Compound; Space group; Case; expt.; Method; Remark; Result
silver iodide-IV; -; freestanding sheet, 3 layers; -; hybrid DFT (HSE06); -; E_vac − E_VBM 6.14 eV
AgAu2CuSn2; Immm; -; -; DFT (PBE); -; enthalpy of formation -0.08 eV atom⁻¹
CN2Ta3; Amm2; (010) slab, 9.0 Å film; -; PET-MAD-S 1.6 (machine-learned potential); -; surface energy γ 3.49 J/m2
VZr; Pm-3m; -; -; revPBE; -; total magnetic moment per atom 1.14 μB per atom
ordered GaP0.4As0.6; Cm; (010) slab, 3.9 Å film; -; DFT (PBEsol); -; E_vac − E_VBM 5.35 eV
Ba2PbS4Sn; P2_1; -; -; PET-OMat-S (machine-learned potential); -; mean atomic volume 31.6 Å^3/atom
AuCu3Sn4; P-3m1; -; -; SevenNet-l3i5 (machine-learned potential); -; "Voigt–Reuss–Hill shear modulus 18.26 GPa; VRH-averaged elastic modulus E 50.60 GPa; C11 90.82 GPa; C12 69.03 GPa; C13 58.47 GPa; C33 110.8 GPa"
ordered Pt3Si0.5Ge1.5; C2/m; -; -; DFT (PBEsol); -; mean atomic volume 15.7 Å^3/atom
Ag3AuPb3Sb; Pmm2; substitutional bismuth impurity at the antimony site, 1 in 4; -; DFT (r2SCAN); -; electronic DOS in a window of about ±0.4 eV centered on the Fermi energy 0.374 states/eV per atom
orthorhombic platinum silicide; -; (010) slab, 5.4 Å film; PtSi (Pnma): work function 4.97 eV; DFT (PBEsol); -; work function Φ 4.88 eV
barium monogermanide; Cmcm; substitutional calcium impurity at the barium site, 1 in 16; -; DFT-LDA; -; "cell parameter a 4.897 Å; lattice constant b 11.79 Å; unit-cell parameter c 4.156 Å; average distance from the dopant site to its 15 nearest neighbors 3.719 Å; ΔV_atom/V_atom -1.322 %"
silver arsenate; P-43n; -; -; PBEsol+D3(BJ); -; electronic DOS in a window of about ±0.4 eV centered on the Fermi energy 0.314 states/eV per atom
NbAsP; C2/m; (100) surface, 16.1 Å film; -; DFT (PBE); -; "average nearest-neighbor distance ⟨dNN⟩ 2.570 Å; film thickness t from the outermost nuclear positions 14.16 Å; shortest interatomic distance d_min 2.453 Å"
PdNiGeSi; Pmm2; -; -; PET-OMat-S (machine-learned potential); -; bulk modulus B0 138 GPa
As2Cl2ScV; Pm; freestanding sheet, 1 layer; -; PBE+D3(BJ); -; "average nearest-neighbor distance ⟨dNN⟩ 2.406 Å; vertical distance between the top and bottom atoms 3.697 Å; cell parameter a 3.299 Å; lattice constant b 6.172 Å"
ordered Sn0.2Ge0.8; Cm; substitutional antimony impurity at the tin site (site 1 of 2), 1 in 6; -; DFT (PBE); -; "cell parameter a 7.336 Å; lattice constant b 4.218 Å; average distance from the dopant site to its 4 nearest neighbors 2.687 Å; ΔV_atom/V_atom 0.740 %"
NaSb; P2_1/c; (001) slab, 16.7 Å film; -; HSE06@PBE; -; E_vac − E_VBM 3.76 eV
CuAu-ordered GaAs0.5Sb0.5; -; neutral gallium-on-antimony antisite, under +2.4% of biaxial strain in the (001) plane, 32-atom cell; -; DFT (PBEsol); -; "mean radial displacement of the defect's first coordination shell (positive outward) -0.165 Å; largest displacement of a host atom 0.170 Å"
AlGaTeSe; -; sheet; -; PET-OMAD-S (machine-learned potential); doubtful: the cell and its end members may not have kept one structure; alloy formation energy referenced to the corresponding Al2TeSe and Ga2TeSe sheets -3.459 meV/atom
AuPt3; Pm-3m; (111) slab, 9.3 Å film; -; DFT (PBEsol); -; work function Φ 5.86 eV
Ga3Al2AsSb4; Imm2; -; -; DFT (r2SCAN); -; reciprocal of the direction-averaged inverse hole effective mass 0.121 m_e
NbO8Ti2V; Immm; -; -; LAK; -; calculated band-gap energy 0.40 eV
ordered Ge0.25Si0.75O2; C2; substitutional gallium impurity at the silicon site (site 2 of 2), 1 in 6; -; DFT (PBE); -; "M_tot per cell 0.999 μ_B; largest single-site spin moment (m_max) 0.135 μ_B"
alpha-cristobalite SiO2; P41212; Ga substituting for Si, 1 in 8; -; DFT (PBEsol); -; substitutional energy 5.78 eV
NbO4W; Cmmm; (010) slab, 3.5 Å film; -; DFT (PBEsol); -; electronic DOS in a window of about ±0.2 eV centered on the Fermi energy 0.635 states/eV per atom
bismuth oxyselenide; I4/mmm; neutral vacancy on the bismuth sublattice, 25-atom cell; -; rev-vdW-DF2; -; "calculated maximum bandgap in the neighbourhood of the Fermi energy 1.045 eV; calculated E_gap (HOMO-LUMO) 0.000 eV"
Na2CdCl4; Pbam; (010) surface, 17.7 Å film; -; BLYP; -; calculated minimum direct band gap 3.466 eV
AlAsGa4P4; Cm; neutral vacancy on the gallium sublattice (site 3 of 4), 30-atom cell, from the pure elements; -; PBEsol+D3(BJ); doubtful: it includes the strain energy of another functional's geometry; E_form 4.69 eV
zinc tin arsenide; P3m1; -; -; DFT (PBE); without LO-TO splitting; highest phonon wavenumber at q = 0 (without LO–TO splitting) 227 cm^-1
BaCdFP; P4/nmm; neutral vacancy on the fluorine sublattice, 32-atom cell, from the pure elements; -; r2SCAN+D3(BJ)-ATM; -; E_form 6.76 eV
Li2O; Fm-3m; (111) surface, 15.9 Å film; -; PBE+D3(BJ); -; E_vac − E_CBM 0.95 eV
Al2CTe; R3m; neutral Al vacancy (4-fold site), 28-atom cell; -; DFT (PBEsol); -; "mean radial displacement of the defect's first coordination shell (positive outward) 0.248 Å; largest displacement of a host atom 0.248 Å"